{"compound": "single Ir adatom on suspended monolayer 1H (trigonal prismatic) MoS2 with one Mo site occupied by Nb", "system": "transition-state structure for through-plane migration across the sheet", "method": "r2SCAN+rVV10", "shortest Ir-Nb distance [Å]": 2.96, "deformation energy of the sheet [eV]": 6.66}
{"compound": "monoclinic hafnia", "system": "substitutional tellurium impurity at the oxygen site (Te_O), on O bonded to 4 Hf at 2.20 Å on average, magnetization 0 μB per cell at charge +4 and 1 μB per cell at charge +3", "method": "r2SCAN", "remark": "it has rearranged away from the named sites; one charge is never the lowest (negative U); an unsure charge correction; from an extrapolated curve; such barriers missed their lab check, and real ones can be far lower", "classical capture barrier from the configuration-coordinate curves (electron capture at charge +4) [eV]": 0.34}
{"compound": "bixbyite indium(III) oxide", "space_group": "Ia-3", "system": "substitutional vanadium impurity at the indium site, on In bonded to 6 O at 2.19 Å on average, magnetization 0 μB per cell at charge +2 and 1 μB per cell at charge +1", "method": "DD-r2SCAN", "remark": "such values missed their lab check", "relaxation energy (charge +2, from the geometry of charge +1) [eV]": 1.05, "Huang Rhys factor (charge +2, from the geometry of charge +1)": 26, "effective phonon energy (charge +2, along the +2/+1 configuration coordinate) [meV]": 37, "relaxation energy (charge +1, from the geometry of charge +2) [eV]": 1.23, "Huang Rhys factor (charge +1, from the geometry of charge +2)": 32, "effective phonon energy (charge +1, along the +2/+1 configuration coordinate) [meV]": 34}
{"compound": "Co(CO)3(NO) adsorbed on amorphous Al2O3 with 7.2 OH per nm²", "system": "coverage 0.90 per nm², intact", "method": "r2SCAN+rVV10", "remark": "one small patch, and a learned potential made the glass; the surface is metastable, as it has a lower form", "shortest hydrogen bond (O-H···O, from the surface's H to the acceptor) [Å]": 1.97, "largest change in Co-C bond length on adsorption [Å]": -0.017}
{"compound": "scandium trialuminide (Al3Sc)", "space_group": "Pm-3m", "system": "isolated [100] nanowire with a diameter of 0.8 nm, made, 12-atom Al9Sc3 repeat unit, competing spin configuration, largest moment 0.07 μB, sum of moments 0.22 μB", "method": "r2SCAN", "relative energy per 12-atom cell (above its nonmagnetic state) [eV]": -0.004}
{"compound": "a-HfO2 on a-SiO2 (model 2)", "system": "Si atom (bonded to 4 O at 1.58 to 1.65 Å; 0.8 Å into the amorphous SiO2 from the interface) in a stack", "method": "HSE06", "remark": "one small model of the interface", "intrinsic-atomic-orbital (IAO) charge of Si (ground state) [e]": 1.78}
{"compound": "gaseous SeMeCl", "system": "name: chloro(methyl)selenium", "method": "B2GP-PLYP-D3(BJ)//ωB97X-D3(BJ)", "remark": "not checked against measurements", "vertical ionization energy [eV]": 8.82, "adiabatic ionization energy [eV]": 8.74, "adiabatic electron affinity [eV]": 1.44}
{"compound": "amorphous InGaZnO4 of low density (5.53 g/cm³)", "system": "Zn atom (with a share of the trapped electrons; neighbours O at 2.01, 2.01 and 2.06 Å; nearest metal Ga at 2.51 Å; 1.76 Å from the defect) at an O vacancy (charge 0; the missing O was bonded to 1 In, 2 Ga and 1 Zn; nearest metals Ga at 1.7 Å, Zn at 1.8 Å, In at 2.4 Å, Ga at 2.5 Å and Ga at 3.4 Å)", "method": "LAK on r2SCAN geometries", "remark": "such values missed their lab check; a learned potential made the glass", "quadrupole coupling C_Q of ⁶⁷Zn [MHz]": 13.5, "field-gradient asymmetry η": 0.81}